Ag1 Bi1 In1 (space group Imm2), (1 0 0) surface plane, 8.0 Å film
functional: PBEsol
surface energy γ: 0.42 J/m²

AgPdAl2 (space group Fm-3m), (110) surface, 8.9 Å film
functional: PET-OMat-S (machine-learned potential)
surface energy γ: 0.72 J/m²

Al2 Cu2 Pt1 (space group C2/m), (0 0 1) surface plane, 4.5 Å film
functional: r2SCAN
surface energy γ: 1.72 J/m²

C1 Mo2 N1 Ti2 (space group I-4m2), (1 0 0) surface plane, 4.2 Å film
functional: r2SCAN+rVV10
remark: doubtful: it includes the strain energy of another functional's geometry
surface energy γ: 2.13 J/m²